Computed values

a-InGaZnO4 model prepared by cooling at 3 K/ps, O atom (bonded to 2 In, 1 Ga and 1 Zn; 3.13 Å from the defect) at an O vacancy (charge 0; the missing O was bonded to 2 In and 1 Ga; nearest metals Ga at 1.6 Å, In at 1.8 Å, In at 2.4 Å, Ga at 3.3 Å and Zn at 3.4 Å) by r2SCAN (remark: such values missed their lab check; a learned potential made the glass) → electric quadrupole coupling constant C_Q of the O-17 nucleus 2.14 MHz, EFG tensor asymmetry 0.10